| Formula | Symmetry | Case | Method | Remark | Result |
|---|---|---|---|---|---|
| TiPd₂Ag₄ | C2/m, monoclinic | uniaxially strained by +0.5% along [010] | PBEsol | - | density of states within about 0.2 eV of the Fermi level 0.485 states/eV per atom; energy relative to the unstrained cell 0.053 meV/atom; uniaxial stress, positive in tension 0.241 GPa |
| Pd₃In₂ | P-3m1, trigonal | - | PBEsol | - | density of states within about 0.2 eV of the Fermi level 0.458 states/eV per atom; elastic constant C11 146.6 GPa; elastic constant C12 142.2 GPa; elastic constant C13 76.14 GPa; elastic constant C33 220.8 GPa; elastic constant C44 25.94 GPa |
| CsNbCl₃ | P6₃/mmc, hexagonal | at the lattice parameters of CsVCl₃ | r²SCAN | doubtful: a missing or small moment may come from starting with too little spin, or none | density of states within about 0.2 eV of the Fermi level 1.428 states/eV per atom |
| Ca₂IrNi₃P₄ | P-4m2, tetragonal | at 8 GPa | SG4 | - | density of states within about 0.2 eV of the Fermi level 0.525 states/eV per atom |
| Ta₄C₃P | R-3m, rhombohedral | at the lattice parameters of Zr₄C₃P | r²SCAN | - | density of states within about 0.2 eV of the Fermi level 0.409 states/eV per atom; shear modulus (Hill average) 76.41 GPa; Young's modulus (Hill average) 192.4 GPa; elastic constant C11 253.0 GPa; elastic constant C12 64.62 GPa; elastic constant C13 70.99 GPa |
| KRuO3 | R-3 | +4.5% biaxial strain in the (0001) plane, other dimensions held | OFR2 | doubtful: the average over energy may be far from the value at the Fermi level itself, and can even change the other way | density of states within about 0.2 eV of the Fermi level 0.573 states/eV per atom |
| Hf₄InGaN₂ | P-6m2, hexagonal | - | PBEsol | - | density of states within about 0.2 eV of the Fermi level 0.306 states/eV per atom |
| Ti3Nb2VGeSi2 | Amm2 | - | r²SCAN | - | density of states within about 0.2 eV of the Fermi level 0.789 states/eV per atom |
| Nb₂NiBi | P2₁/m, monoclinic | - | PBEsol | - | density of states within about 0.2 eV of the Fermi level 0.839 states/eV per atom; shear modulus (Hill average) 33.57 GPa; Young's modulus (Hill average) 93.59 GPa; Poisson's ratio (Hill average) 0.394; longitudinal speed of sound in a polycrystal 4.266 km/s; transverse speed of sound in a polycrystal 1.784 km/s |
| YAg₂Ga₂ | I4/mmm, tetragonal | at 10 GPa | vdW-DF | - | density of states within about 0.2 eV of the Fermi level 0.507 states/eV per atom |
| CsKBi₃ | Fmmm, orthorhombic | - | optB86b-vdW | - | density of states within about 0.2 eV of the Fermi level 0.285 states/eV per atom |
| AgAu3Pb | C2/c | - | LDA | doubtful | density of states within about 0.2 eV of the Fermi level 0.315 states/eV per atom |